With DFT-PBEsol, we obtain for rhombohedral Sc2Ru3Ir (R-3m) an average volume per atom of 16.0 Å³/atom.